According to HSE06 hybrid DFT, NaLi2NbO4 (Pmn21) has a calculated smallest direct band-gap energy E_g,dir of 6.70 eV, a calculated density of 3.19 g/cm3 and a signed distance to the hull of all other phases (positive above) of 12 meV atom⁻¹.

According to r2SCAN+U, Na3FeO4 (Pmn21) has a total magnetic moment per atom of 0.00 μB/atom.